Calculated properties

[r²SCAN] nickel silicide Ni₂Si in Pnma, Co₂Si-type, b < a < c, (101)[010] shear, all other stress components relaxed: E_strain at shear strain γ = 19.2% = 75.1 meV/atom, E_strain at shear strain γ = 21% = 84.4 meV/atom
[r²SCAN] gallium arsenide GaAs in F4̄3m, ordered substitutional alloy with Al occupying 1/8 of the Ga sites, neutral Ga₇AlAs₈ supercell, space group F4̄3m, (111)[112̄] shear, all other stress components relaxed: E_strain at shear strain γ = 21% = 96.9 meV/atom, E_strain at shear strain γ = 24.5% = 126.3 meV/atom, E_strain at shear strain γ = 28% = 157.4 meV/atom, E_strain at shear strain γ = 31.5% = 189.9 meV/atom, E_strain at shear strain γ = 35% = 223.1 meV/atom, E_strain at shear strain γ = 38.5% = 256.3 meV/atom